Computed values

AM05 run on Hf3Rh2In3 [No. 157], neutral Hf on the Rh site, 48-atom host supercell finished: N(E) within ~0.4 eV of EF = 0.547 states/eV per atom
r²SCAN run on YMo6Se8 [R-3], Br substituting for Se (next to 3 Mo and 1 Y), 1 in 16 finished: N(E) within ~0.4 eV of EF = 0.277 states/eV per atom
PBEsol run on ZrRuRhGa [F-43m], Hf substituting for Zr, 1 in 8 finished: N(E) within ~0.4 eV of EF = 0.161 states/eV per atom
PBEsol run on Fe5Co3 [No. 123] finished: N(E) within ~0.4 eV of EF = 0.692 states/eV per atom, DOS spin polarization near EF = -35.62 %, maximum spin magnetic moment on a single atom = 2.707 μB
r2SCAN+rVV10+SOC run on La3Pt2NiZn3 [No. 189], neutral Pt on the Zn site, 27-atom host supercell finished: N(E) within ~0.4 eV of EF = 0.611 states/eV per atom
MS2 run on IrO2 [No. 205], F atom occupying an O lattice site, F doping level: 6.25% finished: N(E) within ~0.4 eV of EF = 0.603 states/eV per atom
WC run on Sc2Pt9Zn [No. 123], neutral Pt vacancy (site 2 of 4), 24-atom host supercell finished: N(E) within ~0.4 eV of EF = 0.663 states/eV per atom
r²SCAN run on Sc3Cu3SiGe2 [P31m] finished: N(E) within ~0.4 eV of EF = 0.200 states/eV per atom
vdW-DF3-opt1 run on LaRuPdSi2 [I-4m2], Ba substituting for La, 1 in 9 finished: N(E) within ~0.4 eV of EF = 0.566 states/eV per atom
optPBE-vdW run on VCo9Al2 [P4/mmm] (remark: doubtful) finished: N(E) within ~0.4 eV of EF = 1.391 states/eV per atom, DOS spin polarization near EF = -59.06 %, maximum spin magnetic moment on a single atom = 1.300 μB
PBEsol run on V2CrGaO6 [No. 146], Pb atom occupying a vanadium lattice site (site 1 of 2), 1-in-8 replacement finished: N(E) within ~0.4 eV of EF = 0.443 states/eV per atom, DOS spin polarization near EF = 95.72 %, net μ_spin per cell = 1 μB, maximum spin magnetic moment on a single atom = 2.203 μB
PBEsol run on Ti12AlCd3P2 [No. 174] finished: N(E) within ~0.4 eV of EF = 1.270 states/eV per atom, E_mix (ref. Ti6Cd2P and Ti6Al2P, both P-62m) = 6.246 meV per atom
r²SCAN run on Pd2AuTe6 [No. 162] finished: N(E) within ~0.4 eV of EF = 0.520 states/eV per atom
LDA run on Ca6Pt2Au [No. 162] finished: N(E) within ~0.4 eV of EF = 0.528 states/eV per atom
PBEsol run on Cr4GeC2As [No. 187], N atom occupying a C lattice site, 1-in-8 replacement (remark: doubtful: the cells may be in different spin or electronic states, so their differences needn't come from the stated change) finished: N(E) within ~0.4 eV of EF = 0.937 states/eV per atom, DOS spin polarization near EF = -0.34 %, net μ_spin per cell = 0.102 μB, maximum spin magnetic moment on a single atom = 0.598 μB
PBEsol run on La2Cu3Ga [No. 69], neutral La on the Cu site (site 1 of 2), 36-atom host supercell finished: N(E) within ~0.4 eV of EF = 0.753 states/eV per atom